Simulation summary

1. Sc-doped polar orthorhombic ZrO2 (Pca2₁) with Sc on 6.25% of cation sites and charge-compensating vacancies on 1.56% of O sites, epitaxially strained to the (001) plane of the polar phase at +3% biaxial strain, in its own lowest-energy orientation, single Zr30Sc2O63 SQS: r2SCAN+rVV10 cell volume per cation 35.09 Å^3, mean biaxial stress (tension positive) 8.4 GPa
2. tetragonal P42/nmc ZrO2, ε_xx = ε_yy = -2% referred to the polar phase's (101) plane, this phase's own lowest-energy orientation: r2SCAN+rVV10 cell volume per cation 32.99 Å^3, mean biaxial stress (tension positive) -7.1 GPa
3. P21/c-Hf0.5Zr0.5O2, epitaxially strained to the (101) plane of the polar phase at -1% biaxial strain, in its own lowest-energy orientation, single Hf16Zr16O64 SQS: r2SCAN+rVV10 (remark: the monoclinic phase is strongly distorted) cell volume per cation 35.29 Å^3, mean biaxial stress (tension positive) 1.2 GPa
4. wurtzite Al0.67Sc0.33N with 16.7% B on the cation sublattice, (0001) thin film under -3% biaxial strain, one quasirandom Al24Sc16B8N48 supercell: r2SCAN+rVV10 cell volume per cation 21.10 Å^3, c/a 1.602, mean internal coordinate u 0.3963, mean biaxial stress (tension positive) -9.3 GPa
5. polar orthorhombic (Pca21) HfO2 with Y on 6.25% of the cation sites and Nb on 6.25% of the cation sites, stress-free, one quasi-random Hf28Y2Nb2O64 cell, uniform polarization reversal with oxygen crossing the cation planes, through Pbcm: r2SCAN+rVV10 V/N_cation at the transition state 32.54 Å^3, theoretical band gap (at the transition state) 3.72 eV
6. wurtzite AlN alloyed with Zn and Zr at 4.17% and 4.17% of the cation sites, respectively, fully relaxed, single Al44Zn2Zr2N48 SQS: r2SCAN+rVV10 cell volume per cation 21.23 Å^3, c/a 1.595, mean internal coordinate u 0.3827
7. indium-doped tetragonal HfO2 (space group P42/nmc) with In on 6.25% of its cation sites and compensating vacancies on 1.56% of its O sites, epitaxially strained to the (111) plane of the polar phase at +2% biaxial strain, in its own lowest-energy orientation, single Hf30In2O63 SQS: r2SCAN+rVV10 (remark: the tetragonal cell is distorted, and is tetragonal only on average) cell volume per cation 33.75 Å^3, mean biaxial stress (tension positive) 2.7 GPa
8. lutetium-doped tetragonal Hf0.5Zr0.5O2 (space group P42/nmc) with Lu on 6.25% of its cation sites and compensating vacancies on 1.56% of its O sites, fully relaxed, single Hf15Zr15Lu2O63 SQS: r2SCAN+rVV10 cell volume per cation 33.28 Å^3